formula & system & method & remark & thermodynamic charge-state transition energy (-1/-2) from the valence band top of GaN [eV] \\
\hline
O vacancy with 2 N in place of 2 O beside it near the interface of SiO2 on the polar faces of GaN & 0.7 Å from the Ga-face GaN (0001) interface (interface 1) into the amorphous SiO2 & TASK & one site in one model; one charge is only metastable; the defect moves or rebonds away from this site; includes a wider rearrangement of the stack; the same calculation in HSE06 missed its lab check & 3.52 \\